r2SCAN+rVV10 predicts that a surface Cu atom (bonded to O, and to Cl of the adsorbate; 0.5 Å below the adsorbate-free surface's top heavy atom) beside reacted AlMe2Cl (split into CH3AlCl (on Cu and O) and CH3O (with O from the slab, with no bond to the surface)) on clean Cu2O(111) slab (surface coverage 0.81 nm⁻²) (remark: another termination may be more stable; the surface is metastable, as it has a lower form; other products may be lower) has a bond length d(Cu-O) of 1.86 angstrom and a Cu(surface)-Cl(adsorbate) bond distance of 2.20 angstrom.